Simulation summary

transition-state theory on HSE06-D3(BJ)//r2SCAN+rVV10 gives the reaction O-H* + MoO2Cl2 → O-MoO2Cl* + HCl at a full inhibitor layer of (dimethylamino)trimethylsilane (bound by SiMe3(NMe2) + H* → SiC3H9* + C2H7N; 2.8 per nm²) on amorphous SiO2 with 4.1 OH/nm² (cell footprint 1.45 nm², gas pressure set to 10 Pa) (remark: not checked against measurements; one patch of a glass that a learned potential made; the slab has a lower form; with estimated vibrations) a log10 of the net rate per site in s⁻¹, ignoring competing reactions (250 °C) of -7.6, a log10 of the net rate per site in s⁻¹, ignoring competing reactions (400 °C) of -6.2 and a log10 of the net rate per site in s⁻¹, ignoring competing reactions (550 °C) of -5.2.